Simulation summary

| formula | space group | method | resistivity–mean free path product along the worst axis [×10⁻¹⁶ Ω m²] |
|---|---|---|---|
| Nb2WSi6 | C222 | r2SCAN meta-GGA | 35.7 |
| YNiSn₂ | Cmcm | r2SCAN meta-GGA | 25.8 |